Computed values

Compound & System & Functional & Remark & (-1/-2) charge transition level above the VBM of 4H-SiC [eV] & E$_{C}$ − E(-1/-2) for 4H-SiC [eV] & -1/-2 CTL referenced to the VBM of amorphous SiO$_{2}$ [eV] & Separation between the amorphous SiO$_{2}$ conduction-band edge and the -1/-2 trap level, E$_{C}$ − E$_{t}$ [eV] \\
\hline
C_i near the SiO$_{2}$/4H-SiC(1-100) interface & amorphous SiO$_{2}$ side of interface 2, depth 1.0 Å, bound to 1 C and 3 Si in the +2 charge state, 1 C and 2 Si in the -2 state & hybrid DFT (HSE06) & one site in one model; one charge is only metastable; not converged with the cell's size; its depth differs with its charge; this method missed its lab check & 3.76 & -0.62 & 6.23 & 1.24 \\